* ZrCl + Cl⁺ dissociation channel of isolated ZrCl$_{2}$⁺: ωB97M-V//ωB97X-D3(BJ) (remark: not checked against measurements; a ground state's spin is unsure) reaction energy for dissociation at 0 K 11.14 eV
* gas-phase dissociation SiPhF2⁻ → SiPhF + F⁻: ωB97M-V//ωB97X-D3(BJ) (remark: not checked against measurements) reaction energy for dissociation at 0 K 3.54 eV